Simulation summary

When *HCOOH → *CHOH + *O on PF₃*-precovered Rh(111), 3.0 PF₃* nm⁻² (A = 1.01 nm²) is calculated with harmonic transition-state theory on RPBE//rev-vdW-DF2 (remark: the barrier may be too high, as the path starts above the reactants' lowest state; any barrier to entering the layer is left out), the log₁₀ of the reaction probability per gas-surface collision at 300 °C, without blocking by the layer is -15.7.